amorphous In-Ga-Zn oxide (In:Ga:Zn = 2:1:1), In atom (bonded to 6 O; 2.42 Å from the defect) at interstitial H (charge -1; as a hydroxyl; nearest metals In at 2.4 Å, Ga at 2.5 Å, In at 2.8 Å, In at 2.8 Å and In at 3.2 Å) by DFT (r2SCAN) (remark: such values missed their lab check, which had only other elements; a learned potential made the glass; it may ionize in a larger cell; metals trap two of the electrons, and in HSE06 such forms are almost never as stable as charge +1; includes a lasting rearrangement of the glass) => QCC C_Q for In-115 174 MHz, EFG asymmetry parameter η 0.62
a-In-Ga-O (cation ratio In:Ga = 3:1), In atom (bonded to 4 O; 3.21 Å from the defect) at an O vacancy (charge 0; the missing O was bonded to 2 In and 1 Ga; nearest metals In at 1.6 Å, Ga at 1.6 Å, In at 2.3 Å, In at 3.2 Å and Ga at 3.5 Å) by LAK on r2SCAN geometries (remark: such values missed their lab check, which had only other elements; a learned potential made the glass) => QCC C_Q for In-115 -206 MHz
amorphous In-Ga oxide (In:Ga = 1:1), In atom (bonded to 4 O; 3.26 Å from the defect) at an O vacancy with one H 2.6 Å away (charge -1; as H on metal; the missing O was bonded to 2 In and 1 Ga; the metals nearest to the vacant site are Ga at 1.6 Å, In at 1.9 Å, In at 2.0 Å, Ga at 3.6 Å and In at 3.7 Å) by LAK on r2SCAN geometries (remark: such values missed their lab check, which had only other elements; a learned potential made the glass; metals trap two of the electrons, and in HSE06 such forms are almost never as stable as charge +1) => QCC C_Q for In-115 -337 MHz
a-In-Zn-O (cation ratio In:Zn = 1:2), In atom (bonded to 5 O; to 4 O without the defect; 2.99 Å from the defect) at an O vacancy with one H 3.9 Å away (charge -1; as H on metal; the missing O was bonded to 1 In and 3 Zn; the metals nearest to the vacant site are In at 1.7 Å, Zn at 1.8 Å, In at 2.4 Å, In at 2.5 Å and Zn at 3.2 Å) by LAK on r2SCAN geometries (remark: such values missed their lab check, which had only other elements; a learned potential made the glass; it may ionize in a larger cell; metals trap two of the electrons, and in HSE06 such forms are almost never as stable as charge +1; includes a lasting rearrangement of the glass; the sign means little, as η is near 1) => QCC C_Q for In-115 -258 MHz
amorphous multicomponent oxide with In, Ga and Zn cations in a mole ratio of 2:3:1, In atom (bonded to 5 O; 3.22 Å from the defect) at interstitial H (charge +1; as a hydroxyl; nearest metals Ga at 2.3 Å, Ga at 2.6 Å, In at 2.6 Å, In at 3.0 Å and Ga at 3.0 Å) by HSE06 on r2SCAN geometries (remark: such values missed their lab check, which had only other elements; a learned potential made the glass) => QCC C_Q for In-115 176 MHz
amorphous multicomponent oxide with In, Ga and Zn cations in a mole ratio of 3:1:1, In atom (bonded to 5 O at 2.09 to 2.17 Å) (the lower in coupling of 2 such), melt-quench model no. 8, without defects by r2SCAN with semicore states (remark: such values missed their lab check, which had only other elements; a learned potential made the glass) => QCC C_Q for In-115 160 MHz
amorphous multicomponent oxide with In, Ga and Zn cations in a mole ratio of 1:4:1, In atom (bonded to 6 O; 3.59 Å from the defect) at interstitial H (charge -1; as a hydroxyl; nearest metals Ga at 2.5 Å, Zn at 2.7 Å, In at 2.7 Å, Ga at 3.0 Å and In at 3.0 Å) by DFT (r2SCAN) (remark: such values missed their lab check, which had only other elements; a learned potential made the glass; it may ionize in a larger cell; metals trap two of the electrons, and in HSE06 such forms are almost never as stable as charge +1; includes a lasting rearrangement of the glass) => QCC C_Q for In-115 264 MHz, EFG asymmetry parameter η 0.70
amorphous In-Ga-Zn oxide (In:Ga:Zn = 1:1:2), In atom (bonded to 6 O; 3.81 Å from the defect) at an O vacancy (charge +2; the missing O was bonded to 2 In and 2 Zn; nearest metals Zn at 2.3 Å, In at 2.3 Å, In at 2.4 Å, Zn at 2.9 Å and Zn at 3.2 Å) by DFT (r2SCAN) (remark: such values missed their lab check, which had only other elements; a learned potential made the glass; includes a lasting rearrangement of the glass; the sign means little, as η is near 1) => QCC C_Q for In-115 148 MHz, EFG asymmetry parameter η 0.93
a-In-Zn-O (cation ratio In:Zn = 1:1), In atom (bonded to 6 O at 2.11 to 2.31 Å) (the higher in coupling of 2 such), melt-quench model no. 5, without defects by LAK on r2SCAN geometries (remark: such values missed their lab check, which had only other elements; a learned potential made the glass) => QCC C_Q for In-115 199 MHz
amorphous multicomponent oxide with In, Ga and Zn cations in a mole ratio of 4:1:1, In atom (bonded to 5 O; to 6 O without the defect; 2.80 Å from the defect) at an O vacancy holding two H (charge 0; as two H on metals; the missing O was bonded to 3 In and 1 Zn; nearest metals In at 2.2 Å, Zn at 2.2 Å, In at 2.3 Å, In at 2.5 Å and Ga at 3.2 Å) by DFT (r2SCAN) (remark: such values missed their lab check, which had only other elements; a learned potential made the glass) => QCC C_Q for In-115 297 MHz, EFG asymmetry parameter η 0.66
amorphous multicomponent oxide with In, Ga and Zn cations in a mole ratio of 10:1:1, In atom (bonded to 6 O at 2.06 to 2.49 Å), melt-quench model no. 7, without defects by r2SCAN with semicore states (remark: such values missed their lab check, which had only other elements; a learned potential made the glass) => QCC C_Q for In-115 -188 MHz
a-In-Zn-O (cation ratio In:Zn = 2:1), In atom (bonded to 4 O; 2.80 Å from the defect) at interstitial H (charge +1; as a hydroxyl; nearest metals Zn at 2.4 Å, In at 2.6 Å, In at 2.8 Å, In at 2.8 Å and In at 3.4 Å) by DFT (r2SCAN) (remark: such values missed their lab check, which had only other elements; a learned potential made the glass; includes a lasting rearrangement of the glass) => QCC C_Q for In-115 -291 MHz, EFG asymmetry parameter η 0.81
low-density non-crystalline InGaZnO4 (mass density 5.24 g/cm³), In atom (neighbours O at 2.09, 2.10, 2.11, 2.24 and 2.42 Å; nearest metal Ga at 3.05 Å; 3.4 Å from the defect) at interstitial H (charge +1; as a hydroxyl; nearest metals Zn at 2.4 Å, Zn at 2.4 Å, Zn at 2.7 Å, In at 2.8 Å and Ga at 2.9 Å) by LAK on r2SCAN geometries (remark: such values missed their lab check, which had only other elements; a learned potential made the glass; includes a lasting rearrangement of the glass) => QCC C_Q for In-115 351 MHz, EFG asymmetry parameter η 0.35
a-In-Ga-O (cation ratio In:Ga = 1:2), In atom (with a share of the trapped electrons; neighbours O at 2.09, 2.13, 2.17 and 2.32 Å; nearest metal Ga at 2.59 Å; 1.65 Å from the defect) at an O vacancy (charge 0; the missing O was bonded to 3 In and 1 Ga; nearest metals In at 1.7 Å, Ga at 2.1 Å, In at 2.3 Å, In at 2.4 Å and Ga at 3.0 Å) by DFT (r2SCAN) (remark: such values missed their lab check, which had only other elements; a learned potential made the glass) => QCC C_Q for In-115 -242 MHz, EFG asymmetry parameter η 0.42
amorphous multicomponent oxide with In, Ga and Zn cations in a mole ratio of 2:1:3, In atom (bonded to 6 O; 3.67 Å from the defect) at interstitial H (charge -1; as H on metal; nearest metals Zn at 1.7 Å, In at 1.9 Å, Zn at 2.9 Å, Zn at 3.4 Å and Ga at 3.5 Å) by HSE06 on r2SCAN geometries (remark: such values missed their lab check, which had only other elements; a learned potential made the glass; usually not the lowest form at this charge; includes a lasting rearrangement of the glass) => QCC C_Q for In-115 -121 MHz
amorphous multicomponent oxide with In, Ga and Zn cations in a mole ratio of 5:1:6, In atom (bonded to 6 O; to 5 O without the defect; 3.17 Å from the defect) at an O vacancy (charge +2; the missing O was bonded to 3 In; nearest metals In at 2.1 Å, In at 2.3 Å, In at 2.4 Å, In at 3.0 Å and In at 3.2 Å) by LAK on r2SCAN geometries (remark: such values missed their lab check, which had only other elements; a learned potential made the glass) => QCC C_Q for In-115 -196 MHz
amorphous multicomponent oxide with In, Ga and Zn cations in a mole ratio of 3:2:1, In atom (bonded to 5 O at 2.05 to 2.33 Å), melt-quench model no. 5, without defects by r2SCAN with semicore states (remark: such values missed their lab check, which had only other elements; a learned potential made the glass) => QCC C_Q for In-115 -337 MHz
amorphous In-Zn oxide (In:Zn = 1:5), In atom (bonded to 6 O at 2.11 to 2.44 Å), defect-free, quenched sample 6 by LAK on r2SCAN geometries (remark: such values missed their lab check, which had only other elements; a learned potential made the glass) => QCC C_Q for In-115 333 MHz
amorphous multicomponent oxide with In, Ga and Zn cations in a mole ratio of 1:1:4, In atom (with a share of the trapped electrons; neighbours O at 2.07, 2.18, 2.41, 2.46 and 2.55 Å; nearest metal In at 2.94 Å; 3.82 Å from the defect) at interstitial H (charge -1; as a hydroxyl; nearest metals Zn at 2.5 Å, Zn at 2.5 Å, Zn at 2.5 Å, Zn at 2.8 Å and Ga at 3.2 Å) by DFT (r2SCAN) (remark: such values missed their lab check, which had only other elements; a learned potential made the glass; it may ionize in a larger cell; metals trap two of the electrons, and in HSE06 such forms are almost never as stable as charge +1) => QCC C_Q for In-115 -353 MHz, EFG asymmetry parameter η 0.55
a-In-Ga-O (cation ratio In:Ga = 2:1), In atom (bonded to 6 O at 2.12 to 2.57 Å), melt-quench model no. 4, without defects by r2SCAN with semicore states (remark: such values missed their lab check, which had only other elements; a learned potential made the glass) => QCC C_Q for In-115 200 MHz
a-In-Zn-O (cation ratio In:Zn = 5:1), In atom (bonded to 6 O; 3.46 Å from the defect) at interstitial H (charge -1; as H on metal; nearest metals In at 1.7 Å, In at 2.5 Å, In at 3.1 Å, In at 3.3 Å and In at 3.4 Å) by HSE06 on r2SCAN geometries (remark: such values missed their lab check, which had only other elements; a learned potential made the glass; usually not the lowest form at this charge; includes a lasting rearrangement of the glass) => QCC C_Q for In-115 267 MHz
amorphous multicomponent oxide with In, Ga and Zn cations in a mole ratio of 1:3:2, In atom (bonded to 5 O; 2.65 Å from the defect) at interstitial H (charge -1; as a hydroxyl; nearest metals Zn at 2.4 Å, Ga at 2.4 Å, In at 2.7 Å, Zn at 2.8 Å and Zn at 2.8 Å) by DFT (r2SCAN) (remark: such values missed their lab check, which had only other elements; a learned potential made the glass; metals trap two of the electrons, and in HSE06 such forms are almost never as stable as charge +1) => QCC C_Q for In-115 -271 MHz, EFG asymmetry parameter η 0.17
amorphous In-Ga-Zn oxide (In:Ga:Zn = 2:1:2), In atom (bonded to 5 O; 3.91 Å from the defect) at an O vacancy holding one H (charge -1; as H on metal; the missing O was bonded to 3 In and 1 Ga; nearest metals Ga at 1.8 Å, In at 2.2 Å, In at 2.4 Å, In at 2.5 Å and Ga at 3.4 Å) by HSE06 on r2SCAN geometries (remark: such values missed their lab check, which had only other elements; a learned potential made the glass; it may ionize in a larger cell; metals trap two of the electrons, and in HSE06 such forms are almost never as stable as charge +1; the sign means little, as η is near 1) => QCC C_Q for In-115 -175 MHz
amorphous multicomponent oxide with In, Ga and Zn cations in a mole ratio of 5:1:3, In atom (bonded to 6 O at 2.11 to 2.27 Å), melt-quench model no. 6, without defects by LAK on r2SCAN geometries (remark: such values missed their lab check, which had only other elements; a learned potential made the glass) => QCC C_Q for In-115 -169 MHz
In2O3 in the amorphous state, In atom (bonded to 5 O; 3.89 Å from the defect) at an O vacancy (charge +2; the missing O was bonded to 4 In; nearest metals In at 2.5 Å, In at 2.5 Å, In at 2.5 Å, In at 2.7 Å and In at 3.5 Å) by LAK on r2SCAN geometries (remark: such values missed their lab check, which had only other elements; a learned potential made the glass) => QCC C_Q for In-115 -217 MHz
amorphous In-Ga-Zn oxide (In:Ga:Zn = 3:1:2), In atom (neighbours O at 2.02, 2.10, 2.18 and 2.49 Å; H at 1.70 Å; nearest metal In at 3.19 Å; 1.7 Å from the defect) at an O vacancy with one H 2.3 Å away (charge -1; as H on metal; the missing O was bonded to 3 In and 1 Ga; the metals nearest to the vacant site are Ga at 1.8 Å, In at 2.1 Å, In at 2.3 Å, In at 2.7 Å and Zn at 3.0 Å) by LAK on r2SCAN geometries (remark: such values missed their lab check, which had only other elements; a learned potential made the glass; the structure isn't a minimum in HSE06; it may ionize in a larger cell; metals trap two of the electrons, and in HSE06 such forms are almost never as stable as charge +1; the sign means little, as η is near 1) => QCC C_Q for In-115 -351 MHz, EFG asymmetry parameter η 0.95
amorphous multicomponent oxide with In, Ga and Zn cations in a mole ratio of 1:3:6, In atom (bonded to 5 O and 1 H; to 5 O without the defect; 1.91 Å from the defect) at an O vacancy holding two H (charge 0; as two H on metals; the missing O was bonded to 1 Ga and 3 Zn; nearest metals Ga at 1.6 Å, Zn at 2.1 Å, Zn at 2.2 Å, Zn at 2.7 Å and Zn at 3.4 Å) by DFT (r2SCAN) (remark: such values missed their lab check, which had only other elements; a learned potential made the glass; the sign means little, as η is near 1) => QCC C_Q for In-115 119 MHz, EFG asymmetry parameter η 0.98